Computed values

r²SCAN run on Ti8C5 [R-3m], (0001) surface, ending in half a plane of C over 4 Ti finished: outer atoms move out from slab middle (C) = -0.23 Å